First-principles data

According to DFT (PBEsol), TiZr2HfS2O6 in C2, #5 has a formation energy of -2.7 eV/atom.

At the MS2 level, Sn3Te4 in R-3m, #166 shows a density of states within about 0.4 eV of the Fermi level of 0.524 states/eV per atom.